Simulation summary

crystal & space group & system & functional & remark & surface energy [J/m2] \\
\hline
ordered Mg$_{0.5}$Zn$_{0.5}$S(010) surface & Pnma & 5.5 Å film & DFT (LDA) & doubtful: it includes the strain energy of another functional's geometry & 0.92 \\